1. KNiF5 [P212121]: HSE06 hybrid DFT computed band gap 3.4 eV
2. NaCl-type dysprosium antimonide: r²SCAN+rVV10 formation energy -1.4 eV/atom
3. TlBiHf2B4O12 [R-3], temperature: 300: Boltzmann equation in PET-MAD, on a structure that the potential relaxed and DFT didn't mean lattice thermal conductivity at 300 K by the Boltzmann equation in a learned potential 1.60 W/(m K), lattice thermal conductivity in its best direction at 300 K by the Boltzmann equation in a learned potential 2.12 W/(m K), lattice thermal conductivity in its worst direction at 300 K by the Boltzmann equation in a learned potential 0.56 W/(m K), ratio of the best direction's lattice thermal conductivity to the worst's at 300 K by the Boltzmann equation in a learned potential 3.77, mean lattice thermal conductivity with one isotope of each element at 300 K by the Boltzmann equation in a learned potential 1.62 W/(m K), mean width of the phonons, as a share of their frequency, at 300 K by the Boltzmann equation in a learned potential 3.35 %
4. ordered Mg2.75Hg0.25As2 [C2]: r²SCAN+rVV10 density 3.75 g/cm³, energy above competing phases 27 meV/atom, cohesive energy 2.95 eV/atom
5. aluminum orthophosphate [P21]: HSE06 hybrid DFT computed band gap 7.5 eV [experiment: AlPO4 (phase not stated): optical gap 8.1 eV]
6. MgBeSiO4 [Pnma]: r2SCAN meta-GGA density 3.05 g/cm³, energy above competing phases 229 meV/atom, cohesive energy 5.88 eV/atom
7. La3VO7 [Cm], (131) surface: r2SCAN meta-GGA (remark: may be polar) surface energy 0.8 J/m2
8. Mg14GeO13 [R-3m]: r²SCAN, for the best-conducting or the mean polarisation photon energy at which transitions between bands give an ε2 of 1 for the best-conducting or the mean polarisation 1.79 eV, energy of the lowest plasmon for the best-conducting or the mean polarisation 1.67 eV
9. CsCl-type CaPd [Pm-3m]: r2SCAN meta-GGA volume 21 Å³/atom
10. (105) NiGa4Al5 surface [P4/mmm], without spin polarization: r2SCAN meta-GGA work function 4.2 eV
11. (010) palladium diselenide surface [Pnnm]: r2SCAN meta-GGA surface energy 0.1 J/m2
12. zinc-blende aluminum nitride, temperature: 300, grain: 20, mass of: Al, mass: 40.1: Boltzmann equation in the hybrid HSE06, with Al's mass set to 40.1 share of the lattice thermal conductivity that is tunnelling between modes at 300 K by the Boltzmann equation in HSE06, with one element's mass changed 0.56 %, share of the heat-carrying phonons' scattering that is by four-phonon collisions at 300 K by the Boltzmann equation in HSE06, with one element's mass changed 2.1 %, free path beyond which half of the heat is carried at 300 K by the Boltzmann equation in HSE06, with one element's mass changed 218.5 nm, lattice thermal conductivity along a at 300 K by the Boltzmann equation in HSE06, with one element's mass changed 259.44 W/(m K), lattice thermal conductivity along b at 300 K by the Boltzmann equation in HSE06, with one element's mass changed 259.44 W/(m K), lattice thermal conductivity along c at 300 K by the Boltzmann equation in HSE06, with one element's mass changed 259.44 W/(m K)
13. (100) MgAgAs-type LuNiSb surface, without spin polarization: r2SCAN meta-GGA work function 3.4 eV
14. KSn2N2 [R-3m]: r²SCAN+rVV10 formation energy -0.1 eV/atom
15. La3Al2I4 [P3m1]: r2SCAN meta-GGA (remark: the magnetic order is undecided) largest atomic moment 0.37 μB, magnetisation 0.05 T, size of the spin polarisation at Fermi level 16 %
16. thallium indium diselenide [R3m], temperature: 300: Boltzmann equation in r²SCAN mean lattice thermal conductivity at 300 K by the Boltzmann equation in r2SCAN 0.93 W/(m K), lattice thermal conductivity in its worst direction at 300 K by the Boltzmann equation in r2SCAN 0.70 W/(m K), ratio of the best direction's lattice thermal conductivity to the worst's at 300 K by the Boltzmann equation in r2SCAN 1.52, mean width of the phonons, as a share of their frequency, at 300 K by the Boltzmann equation in r2SCAN 5.77 %, share of the lattice thermal conductivity that is tunnelling between modes at 300 K by the Boltzmann equation in r2SCAN 14.42 %